First-principles data

DFT-PBEsol gives V_N (q = 0) (site 4 of 4) in rhombohedral ordered Sn1.5GeSi0.5N4 (R3m) (56-atom supercell) (remark: doubtful: the moment doesn't fit the electron count, so bands are partly filled on this k-mesh) a total spin magnetic moment of the cell of 0.750 μ_B and a largest atomic spin magnetic moment of 0.077 μ_B.
hybrid DFT (HSE06) predicts that the (010) surface of LaRhGe (C2/m) (8.8 Å film) has an average DOS within approximately ±0.2 eV of the Fermi level of 0.574 states/eV per atom.
DFT-PBEsol predicts that the (100) surface of SrO3 (Aea2) (14.7 Å film) has an electron affinity of 1.85 eV.
r2SCAN+SOC gives a neutral Ga-on-Zn antisite (14-fold site) in Pd4Zn2GaSn (P4/mmm) (32-atom cell) (remark: doubtful: the average over energy may be far from the value at the Fermi level itself, and can even change the other way) an average DOS within approximately ±0.4 eV of the Fermi level of 0.358 states/eV per atom.
DFT-PBEsol predicts that Sn_As in chalcopyrite MgSiAs2 (with 3.12% tin) has a computed energy gap between occupied and unoccupied states of 0.207 eV.
hybrid DFT (HSE06) predicts that SiGe3O8 (P21212) has an atomic volume of 15.5 Å³ per atom.
PET-OMat-S+D3(BJ) (machine-learned potential) predicts that monoclinic ordered Hf0.5Zr0.5S0.5Se1.5 (Cm) has an enthalpy of formation of -1.43 eV per atom.
hybrid DFT (HSE06) gives monoclinic SrSeO3 (P21/m) a minimum atomic pair distance r_min of 1.690 Å.